First-principles data

When Ca3GaIn2Zn9 in Fmm2 is calculated with SevenNet-0 (machine-learned potential) (remark: doubtful: the cell and its end members may not have kept one structure), the energy of mixing from CaZn3Ga and CaZn3In in the I4mm structure is 0.887 meV/atom.